| crystal | symmetry | case | method | remark | result |
|---|---|---|---|---|---|
| AgCdInS3 | Cc | - | r²SCAN | - | atomic volume 25.0 A^3/atom |
| Au2Pb | Fd-3m | (100) surface | r²SCAN | - | vacuum work function 4.02 eV |
| sample of CdTe grown at 900 °C (anion share 0.1) with 10^17 P and 10^17.5 S dopant atoms per cubic centimeter | - | - | VASP (PBEsol with hybrid band edges) | in holes, at the solubility limit | log₁₀(doping limit/cm⁻³) 18.16 |
| half-Heusler TbNiSb | - | - | r²SCAN | - | ΔH_f -1.01 eV/atom |
| ordered Ge0.125Si0.875C | No. 6 | - | r²SCAN | - | atomic volume 10.5 A^3/atom |
| NpPo2 | No. 129 | - | r²SCAN | - | largest local moment 3.96 Bohr magnetons; spin polarization ratio at the Fermi energy (absolute value) 29 % |
| Tl3SbO3 | No. 7 | - | r2SCAN+rVV10 | - | theoretical density 8.26 g/cm^3; cohesive energy 3.64 eV/atom |
| NaAuF6 | No. 148 | - | r²SCAN | - | calculated minimum direct band gap 2.89 eV |
| WSe2:Ta (N_Ta = 10^19.9 cm⁻³, T_growth = 900 °C, anion share = 0.6) | - | - | VASP (PBEsol with hybrid band edges) | an upper limit | log₁₀ of the concentration of compensating charges in cm⁻³ 12 |
| WCrB6 | R3m | - | r²SCAN | - | theoretical density 7.24 g/cm^3; energy relative to the most stable decomposition products 81 meV per atom; cohesive energy 6.30 eV/atom; density of states at the Fermi energy 0.11 per eV per atom |
| Th2Ir2Pb | No. 65 | - | GGA-PBEsol | - | magnetic moment per atom 0.00 μB/atom |
| Na2CaMg | P4mm | (110) surface | PET-MAD | - | E_TS for NH3 dissociation (relaxed and evaluated with an ML potential) 0.20 eV; MLIP molecular adsorption energy of NH3 (MLIP-relaxed structures) -0.82 eV; dissociative adsorption energy of NH3 with fragments on neighboring sites, relaxed and evaluated with a machine-learned potential -1.82 eV |
| RhAuAl2 | Fm-3m | - | r²SCAN | - | theoretical density 10.11 g/cm^3; cohesive energy 4.65 eV/atom; density of states at the Fermi energy 0.361 per eV per atom |
| Ti2Mo5S13(0001) surface | No. 176 | - | RPBE | on the Ti side of (0001), nearest to Ti | DFT-RPBE H2 dissociation barrier starting from the gas-phase molecule 0.71 eV; activation barrier E_a for H2(ads) dissociation calculated with the RPBE functional 0.92 eV; RPBE energy of the H2 dissociation transition state relative to the gas-phase molecule and clean surface 0.71 eV; final-state energy E_FS for H2 dissociation (adjacent fragments, RPBE) 0.66 eV |
| +1% strained surface of HS–Si–S–Si(O)–OCH3 dimers | - | - | Quantum ESPRESSO (PBE, equivalent core) | - | O 1s CLS 0.00 eV; Si 2p XPS shift of the left-hand atom 1.00 eV |
| ThAu2Pb | Fm-3m | - | GGA-PBE | - | theoretical density 14.27 g/cm^3; energy relative to the most stable decomposition products 3 meV per atom; cohesive energy 4.38 eV/atom; density of states at the Fermi energy 0.38 per eV per atom |